DFT (r2SCAN) predicts that monoclinic Ba2GeO4 (P21/c, No. 14) has an electron mass 31° off the ab-plane normal of 0.39 m₀, a me* (31° from [100]) of 0.44 m₀ and an electron effective mass along the b axis of 0.45 m₀.

r2SCAN+rVV10 predicts that monoclinic C11H16Cl4 (P21, No. 4) has an electron effective mass along the b axis of 2.2 m₀ and an electron m* at 10° relative to [10−1] of 7.6 m₀.

r2SCAN+rVV10 gives orthorhombic MgCaBaP2 (Cmc21, No. 36) an a-axis electron effective mass of 0.19 m₀, an electron mass parallel to the c-axis of 0.73 m₀ and an electron effective mass along the b axis of 0.97 m₀.

r2SCAN+rVV10 gives orthorhombic SeO2 (P212121, No. 19) an a-axis electron effective mass of 1.1 m₀, an electron mass parallel to the c-axis of 2.3 m₀ and an electron effective mass along the b axis of 3.2 m₀.